Simulation summary

Calculations on the point defect Mg(i) in spinel magnesium scandium selenide with r²SCAN with HSE06 band edges (remark: further charges may be stable) yield a transition level above valence band (+2/+1) of 1.90 eV, a transition level below conduction band (+2/+1) of 0.13 eV, a transition level above valence band (+1/0) of 2.00 eV and a transition level below conduction band (+1/0) of 0.03 eV.
With r²SCAN with HSE06 band edges, we obtain for the point defect V(As) in ZnGa2SiAs4 (I-42m, no. 121) (at the chemical potential limit most favorable to the defect) a formation energy with Fermi level at valence band top (charge +3) of 2.50 eV, a formation energy with Fermi level at valence band top (charge +2) of 2.25 eV, a formation energy with Fermi level at valence band top (charge +1) of 2.09 eV, a formation energy with Fermi level at valence band top (charge 0) of 2.73 eV, a formation energy with Fermi level at valence band top (charge -1) of 3.55 eV and a formation energy with Fermi level at valence band top (charge -2) of 4.70 eV.
With HSE06, we obtain for a Sn(Ga)-Si(As) pair in gallium arsenide (GaAs) (remark: shallow levels aren't counted) an only stable charge of 0 e.
Calculations on the K2Na2IrO4 (10-2) surface (P2_1/c, no. 14) (outermost layer K, subsurface Na, from the bulk band edges) with r2SCAN yield an ionization potential of 2.63 eV.
With HSE06, we obtain for the VS3 (102) surface (P2_1/m, no. 11) (outermost layer a half layer of S, subsurface S, V, S, S, a half layer of S and S, from the bulk band edges) an ionization potential of 5.61 eV.
Calculations on the point defect V(O) in CoNbO4 (C2/m, no. 12) (4i position, fractional coordinates 0.26, 0, 0.64) with r²SCAN with HSE06 band edges (remark: further charges may be stable) yield an emission width at 300 K (hole capture at charge 0) of 0.38 eV.
With HSE06, we obtain for Mg on Ti's site next to Mg on Ti's site in anatase TiO2 (I41/amd) a metastable transition level above valence band (-2/-3) of 1.75 eV, a metastable transition level below conduction band (-2/-3) of 1.89 eV, a metastable transition level above valence band (-3/-4) of 1.19 eV and a metastable transition level below conduction band (-3/-4) of 2.45 eV.
Calculations on a random solid solution of AlPAs (As fraction 0.754) (F-43m, no. 216) with HSE06 yield a calculated band gap with spin-orbit coupling of 2.02 eV, a least direct gap at the points calculated of 3.16 eV and a calculated gap bowing of 0.21 eV.